orthorhombic Ti3Cu4Al2 in Cmcm, orthorhombic by r2SCAN => density 5.92 g/cm3, signed distance to the hull of all other phases (positive above) 0 meV per atom, atomization energy per atom 4.41 eV/atom, total DOS at the Fermi energy 0.51 per eV per atom
orthorhombic Sr3Bi2Se6 in Cmcm, orthorhombic by r2SCAN => shear elastic modulus 17 GPa, Young's modulus 47 GPa
calcium ferrite-type CaAl2O4 in Pnma by r2SCAN+rVV10 => density 4.01 g/cm3, signed distance to the hull of all other phases (positive above) 21 meV per atom, atomization energy per atom 6.38 eV/atom [experiment: CaAl2O4 (P21/c): density 2.981 g/cm³ (298 K)]
tetragonal TiTcGa in I4mm, tetragonal, (110) surface plane by r2SCAN => E_vac − EF 4.7 eV
monoclinic KEuAsSe3 in P21/c, monoclinic, (110) surface plane by r2SCAN+rVV10 => surface energy per unit area 0.4 J m⁻²
tetragonal TiSn2O6 in P42/mnm, tetragonal by r2SCAN => density 6.10 g/cm3, signed distance to the hull of all other phases (positive above) 33 meV per atom, atomization energy per atom 5.46 eV/atom
hafnium lead carbide MAX phase by r2SCAN => elongation ratio of the Wulff shape 1, flatness of the Wulff polyhedron 1.01, relative area of the most exposed facet family in the Wulff construction 39 %, area-weighted mean surface energy from the Wulff construction 1.597 J m⁻², E_form (5 nm NP) -0.496 eV/atom, sphericity of the equilibrium crystal shape 0.94
orthorhombic NaNbO3 (sodium niobate) in Pnma, orthorhombic by r2SCAN => bulk modulus 68 GPa [experiment: NaNbO3 (Pbcm): bulk modulus 157.5 GPa (298 K)]
cotunnite-type barium bromide by HSE06 => theoretical electronic band gap 5.4 eV
monoclinic Eu5Ru2O12 in C2/m, monoclinic by HSE06 => theoretical electronic band gap 2.0 eV
orthorhombic ThSn2 in Cmcm, orthorhombic by r2SCAN => net magnetic moment μ 0.0 μB/atom
Zr3Cu4Ge6 in I4/mmm, interstitial Fe by revTPSS => Fe binding energy (one added atom) 0.13 eV, effective volume of one added iron atom 9.2 Å^3, net cell magnetic moment change ΔM for one added Fe atom 0.00 μ_B
orthorhombic LiMg14AlO16 in Pmmm, orthorhombic by r2SCAN => net magnetic moment μ 0.0 μB/atom
tetragonal Sc5Sb4S in I4/mmm, tetragonal by r2SCAN+rVV10 => density 5.21 g/cm3, signed distance to the hull of all other phases (positive above) 54 meV per atom, atomization energy per atom 4.82 eV/atom, total DOS at the Fermi energy 0.26 per eV per atom
hexagonal InTi4N3 in P63/mmc, hexagonal, (10-10) surface plane by r2SCAN (remark: on (10−10), next to Ti) => r2SCAN dissociative adsorption energy of NH3 (adjacent fragments) -1.88 eV, DFT-r2SCAN transition-state energy for bond cleavage in NH3 -0.027 eV
monoclinic Bi2NiMnO6 (bismuth nickel manganese oxide) in P21/c, monoclinic by r2SCAN+U => shear elastic modulus 68 GPa, Young's modulus 177 GPa
orthorhombic CuHf23N12 in Pmm2, orthorhombic, non-spin-polarized by r2SCAN => volume 15 Å3/atom
α-Ga4GeO8, Ge-site Ir (IrGe) by r2SCAN, against HSE06's band edges => depth of the donor charge transition level from the CBM 2.18 eV, EA − EV 3.58 eV, ionisation energy of the defect's deepest level with respect to the closer band edge 2.07 eV
hexagonal NaMo3S3 in P63/m, hexagonal, (10-10) surface plane by r2SCAN => surface energy per unit area 0.2 J m⁻²
trigonal Hf3C2N in P-3m1, trigonal by r2SCAN+rVV10 => volume 12 Å3/atom
orthorhombic V5GaC2 in Immm, orthorhombic by r2SCAN => density 6.39 g/cm3, signed distance to the hull of all other phases (positive above) 48 meV per atom, atomization energy per atom 5.66 eV/atom, total DOS at the Fermi energy 0.39 per eV per atom
orthorhombic Ca2InAsN4 in Pmn21, orthorhombic by HSE06 => net magnetic moment μ 0.0 μB/atom
sulvanite Cu3NbTe4 in P-43m by derived from HSE06, and from the study of doping limits (r2SCAN, against HSE06's band edges) => Fermi energy range ΔEF between the two doping limits 1.85 eV
orthorhombic Pd2ZnSi in Cmcm, orthorhombic by r2SCAN => volume 14 Å3/atom